{"formula": "PdNiGe", "sg": "P4/nmm", "case": "Mo substituting for Pd, 12.5% Mo", "xc": "DFT-PBEsol", "density of states within about 0.4 eV of the Fermi level [states/eV per atom]": 0.405}
{"formula": "CuInO3", "sg": "R3m", "case": "Cl substituting for O (site 3 of 3), 1 in 21", "xc": "DFT-PBEsol", "density of states within about 0.4 eV of the Fermi level [states/eV per atom]": 0.463}
{"formula": "Ni2Cu3Al3", "sg": "P-62m, No. 189", "xc": "DFT (LDA)", "density of states within about 0.4 eV of the Fermi level [states/eV per atom]": 0.295}
{"formula": "Ge5Si3C6", "sg": "Cm, No. 8", "case": "Ge-site Sb (site 4 of 5), sublattice concentration 1/15", "xc": "GFN1-xTB (tight binding)", "density of states within about 0.4 eV of the Fermi level [states/eV per atom]": 0.147}
{"formula": "SrCuP", "sg": "P6_3/mmc, No. 194", "case": "P-site As, sublattice concentration 1/8", "xc": "DFT-r2SCAN", "density of states within about 0.4 eV of the Fermi level [states/eV per atom]": 0.117}
{"formula": "YScInAl", "sg": "P4mm, No. 99", "xc": "optPBE-vdW", "density of states within about 0.4 eV of the Fermi level [states/eV per atom]": 0.640}
{"formula": "HfTiGe", "sg": "P4/nmm", "case": "Nb substituting for Hf, 1 in 8", "xc": "TM", "density of states within about 0.4 eV of the Fermi level [states/eV per atom]": 0.746}
{"formula": "HfZrTi2N4", "sg": "P4/mmm, No. 123", "case": "neutral Hf vacancy, 32-atom simulation cell", "xc": "HSE12s", "density of states within about 0.4 eV of the Fermi level [states/eV per atom]": 0.274}
{"formula": "VIr7", "sg": "Fm-3m, No. 225", "case": "neutral Ir vacancy (next to 12 Ir), 32-atom simulation cell", "xc": "DFT-HSE06", "density of states within about 0.4 eV of the Fermi level [states/eV per atom]": 0.578}
{"formula": "In6N2P3Sb", "sg": "Pm, No. 6", "xc": "DFT (LDA)", "density of states within about 0.4 eV of the Fermi level [states/eV per atom]": 0.112}
{"formula": "Zr5P2Se4", "sg": "C2/m, No. 12", "xc": "rVV10", "density of states within about 0.4 eV of the Fermi level [states/eV per atom]": 0.377}
{"formula": "Mg5ZnGa4", "sg": "P4/mmm", "xc": "optPBE-vdW", "density of states within about 0.4 eV of the Fermi level [states/eV per atom]": 0.365}
{"formula": "MgRuCoGe", "sg": "F-43m", "case": "neutral Ge-on-Mg antisite, 32-atom cell", "xc": "HISS", "density of states within about 0.4 eV of the Fermi level [states/eV per atom]": 0.191}
{"formula": "V3CrMn", "sg": "C2/c, No. 15", "case": "Mn-site Cd, sublattice concentration 1/6", "xc": "DFT-PBEsol", "density of states within about 0.4 eV of the Fermi level [states/eV per atom]": 0.760}
{"formula": "Zr2Se", "sg": "P6_3/mmc, No. 194", "case": "Se-site S, sublattice concentration 1/8", "xc": "GFN1-xTB (tight binding)", "density of states within about 0.4 eV of the Fermi level [states/eV per atom]": 4.240}
{"formula": "Pd9CuBi2", "sg": "P4/mmm, No. 123", "xc": "WC", "density of states within about 0.4 eV of the Fermi level [states/eV per atom]": 0.674}
{"formula": "BaMg2Si2", "sg": "I4/mmm, No. 139", "case": "Mg-site Al, sublattice concentration 1/10", "xc": "DFT-PBEsol", "density of states within about 0.4 eV of the Fermi level [states/eV per atom]": 0.348}
{"formula": "YPtAuIn", "sg": "F-43m, No. 216", "case": "Au-site Ni, sublattice concentration 1/8", "xc": "DFT-r2SCAN", "density of states within about 0.4 eV of the Fermi level [states/eV per atom]": 0.452}
{"formula": "Pt3S2Se2Te2", "sg": "P3m1, No. 156", "case": "S-site As (site 2 of 2), sublattice concentration 1/8", "xc": "r²SCAN+D3(BJ)", "density of states within about 0.4 eV of the Fermi level [states/eV per atom]": 0.256}
{"formula": "MgZr3Pt2PdIn2", "sg": "Cm", "xc": "r²SCAN+SOC", "density of states within about 0.4 eV of the Fermi level [states/eV per atom]": 0.443}
{"formula": "Sn4GeSi7", "sg": "P1, No. 1", "case": "Sn-site Al (site 2 of 4), sublattice concentration 1/12", "xc": "HSEsol", "density of states within about 0.4 eV of the Fermi level [states/eV per atom]": 0.047}
{"formula": "τ-MnAl", "case": "Al-site Nb, x_Nb = 12.5%", "xc": "DFT-r2SCAN", "density of states within about 0.4 eV of the Fermi level [states/eV per atom]": 0.552, "spin polarisation near the Fermi level [%]": -33.36, "net spin moment of the cell [μB]": 24.65, "largest spin moment on one atom [μB]": 3.382}
{"formula": "Ag2HgGeS2Te2", "sg": "Fmm2, No. 42", "xc": "HISS", "density of states within about 0.4 eV of the Fermi level [states/eV per atom]": 0.011}
{"formula": "MgNiP", "sg": "P4/nmm, No. 129", "xc": "SG4", "density of states within about 0.4 eV of the Fermi level [states/eV per atom]": 0.525}